Computed values

According to HSE06, the complex formed by substitutional gallium and an interstitial iron atom in diamond cubic Si (charge +1, spin 2, about Cs symmetry, nucleus: Si with 4 Si at 2.35 to 2.36 Å, 4.8 Å from the atom with the most spin, mean of 2 alike) (remark: the isotropic part lacks core polarization) has an isotropic part of the ²⁹Si hyperfine tensor of -3.60 MHz and a ²⁹Si anisotropic hyperfine parameter b (with A∥ = a + 2b) of -1.31 MHz.